## isolated slab with 8 metal-atom layers built from bulk ferroelectric Pca21 Hf0.5Zr0.5O2 in the (011) orientation, polar axis along c, alternating Hf and Zr planes, 1 NH3 adsorbed per 37 Å² surface cell on each side
PBEsol on r2SCAN+rVV10 geometries results
remark: not checked against measurements; it may have no barrier to the lower form; sensitive to the arrangement of H; only metastable
vacuum level on the side the polarization points toward minus that on the opposite side: -1.91 eV

## a free-standing (101) film of 8 cation layers cut from polar orthorhombic (Pca21) ZrO2, polar axis c, at +3% biaxial strain, with 1 × (OH⁻ added on the positive face and H⁺ added on the negative face) per 39 Å² cell
r2SCAN on r2SCAN+rVV10 geometries results
remark: not checked against measurements; sensitive to the arrangement of H
vacuum level on the side the polarization points toward minus that on the opposite side: 1.57 eV

## isolated slab with 8 metal-atom layers built from bulk ferroelectric Pca21 HfO2 in the (011) orientation, polar axis ∥ c, 1×2 cell (74 Å²), OH⁻ adsorption on the (+) face and H⁺ adsorption on the (−) face, 3 each per cell
r2SCAN+rVV10 results
remark: not checked against measurements; it may have no barrier to the lower form; sensitive to the arrangement of H; only metastable
vacuum level on the side the polarization points toward minus that on the opposite side: 2.22 eV